Computed values

Nb8V2Mo, (100)-oriented film, ca. 8 Å thick, in the ordered crystal's own setting; r2SCAN; density of states within about 0.2 eV of the Fermi level 1.293 states/eV per atom
Ca3Ga2Ge4 in C2/m; LDA; density of states within about 0.2 eV of the Fermi level 0.177 states/eV per atom
Ti2PtNiAl2 in P-6m2, (11-20) face, film thickness 8.7 Å; r2SCAN+rVV10; density of states within about 0.2 eV of the Fermi level 0.926 states/eV per atom
Zr4AlC2Sb in P-6m2; HSE06; density of states within about 0.2 eV of the Fermi level 0.310 states/eV per atom
Cu5Sb, (010)-oriented film, t ≈ 8 Å, outermost Sb atoms replaced with As; HSE06 (remark: doubtful); density of states within about 0.2 eV of the Fermi level 0.162 states/eV per atom
Y2Au2Bi in P4/mbm, (100) face, film thickness 3.9 Å; HSE12; density of states within about 0.2 eV of the Fermi level 0.314 states/eV per atom
CaNi2In2 in I4/mmm, (100) surface, 4.3 Å film; HISS; density of states within about 0.2 eV of the Fermi level 0.542 states/eV per atom
Hf2ZrNbN4 in R-3m, (11-20) face, film thickness 7.9 Å; r2SCAN; density of states within about 0.2 eV of the Fermi level 0.474 states/eV per atom
Mg2RhSi in P63/mmc, (10-10) face, film thickness 3.6 Å; LDA (remark: doubtful); density of states within about 0.2 eV of the Fermi level 0.357 states/eV per atom
Y3Te2S2 in C2/m, (001) surface, 7.2 Å film; r2SCAN; density of states within about 0.2 eV of the Fermi level 0.353 states/eV per atom
Y4ScAg5 in P4/mmm, (101) surface, 10.3 Å film; PBEsol; density of states within about 0.2 eV of the Fermi level 0.915 states/eV per atom
W2PtPd3, (110) film, about 9 Å thick (on the ordered crystal's own axes), with Ni for the outermost Pd; r2SCAN; density of states within about 0.2 eV of the Fermi level 0.629 states/eV per atom
Sc5PSe4 in I4/m, (100) face, film thickness 17.0 Å; PBEsol; density of states within about 0.2 eV of the Fermi level 0.583 states/eV per atom
ordered Ta0.8Nb0.2C in I4/m, (001) face, film thickness 6.7 Å; HSE12s; density of states within about 0.2 eV of the Fermi level 0.270 states/eV per atom
NaDySe2 in R-3m; r2SCAN; density of states within about 0.2 eV of the Fermi level 0.822 states/eV per atom; mean Fermi velocity 0.594 10⁵ m/s; spin polarisation near the Fermi level -96.82 %; largest spin moment on one atom 4.887 μB
ThCd2 in P6/mmm, (11-20) face, film thickness 12.5 Å; BEEF-vdW (remark: doubtful); density of states within about 0.2 eV of the Fermi level 0.980 states/eV per atom
YSi2, (110)-oriented film, ~8 Å thick; HSE06; density of states within about 0.2 eV of the Fermi level 0.367 states/eV per atom
YSc2Sb3 in I4/mmm, (100) face, film thickness 6.3 Å; HSE06 (remark: doubtful); density of states within about 0.2 eV of the Fermi level 0.282 states/eV per atom
Sr5Zn2 in C2/c, (100) face, film thickness 9.1 Å; SG4; density of states within about 0.2 eV of the Fermi level 1.283 states/eV per atom
ordered W0.5Mo0.5Ge2 in P4/mmm, (110) face, film thickness 7.0 Å; HSE06; density of states within about 0.2 eV of the Fermi level 0.561 states/eV per atom
MgYAl4, (100) film, about 9 Å thick ({11-20} on the underlying hexagonal axes); HSEsol; density of states within about 0.2 eV of the Fermi level 0.383 states/eV per atom
CoPt in P4/nmm, (001) face, film thickness 14.4 Å; HSE12s (remark: doubtful: the cells may be in different spin or electronic states, so their differences needn't come from the stated change); density of states within about 0.2 eV of the Fermi level 0.302 states/eV per atom; spin polarisation near the Fermi level -15.21 %; largest spin moment on one atom 2.398 μB
PdGeSe4 in P2/m; MS-B86bl; density of states within about 0.2 eV of the Fermi level 0.221 states/eV per atom
La2Sc2Bi2P in I4/mmm, (100) face, film thickness 9.7 Å; HSE06; density of states within about 0.2 eV of the Fermi level 0.817 states/eV per atom
CaAg4ZnGa2 in R-3m, (10-10) face, film thickness 6.4 Å; HISS (remark: doubtful); density of states within about 0.2 eV of the Fermi level 0.305 states/eV per atom
ZrTe2 in C2/m, (010) face, film thickness 5.8 Å; vdW-DF3-opt1; density of states within about 0.2 eV of the Fermi level 0.544 states/eV per atom
HfWO4 in I41md, (100) surface, 10.2 Å film; PBEsol; density of states within about 0.2 eV of the Fermi level 0.292 states/eV per atom
Y4CTe2 in C2/m, (110) surface, 10.9 Å film; HSE06; density of states within about 0.2 eV of the Fermi level 0.465 states/eV per atom
CaRh2GeP in I4mm; r2SCAN+D3(BJ); density of states within about 0.2 eV of the Fermi level 0.494 states/eV per atom
NiV2S4 in C2/m, (001) face, film thickness 5.2 Å; HSEsol; density of states within about 0.2 eV of the Fermi level 0.137 states/eV per atom
SrCuZn2Ga in Imm2; r2SCAN+D3(BJ)-ATM; density of states within about 0.2 eV of the Fermi level 0.468 states/eV per atom
Ti4MoN4 in I4/m, (100) face, film thickness 9.9 Å; HSE06; density of states within about 0.2 eV of the Fermi level 0.354 states/eV per atom